Calculations on Cu diffusion along the Σ3(111)[1-10] symmetric tilt GB in fcc Ir with PBEsol (remark: the same calculation in r2SCAN missed its lab check) yield a segregation energy from its most stable site in bulk Ir (negative if bound) of -0.22 eV.
With r2SCAN, we obtain for migration of copper in the plane of the coincidence interface between Ir(111) and the Ti-terminated (111) face of TiN (surface cell ratio 16:13, misorientation 13.9°, ε1 = 0.8% and ε2 = 0.8% in TiN) (remark: this method missed its lab check; an idealized interface; metastable, as the host can rebuild around the defect) a segregation energy from its most stable site in bulk Ir (negative if bound) of -0.28 eV.